DFT results

reaction of H3PO4 with SiF3–NHSi(CH3)3 (model compound for SiCN) that cleaves the Si–N linkage in aqueous solution, plus 3 explicit H2O, etchant conc. 1 M, proceeding associatively by r2SCAN-D4/SMD//B3LYP-D4 (remark: this method missed its lab check; no saddle was found, so a constrained structure stands in for it) → Gibbs energy of the fifth transition state relative to the separated reactants (Si-N breaks, 25 °C) 22.5 kJ/mol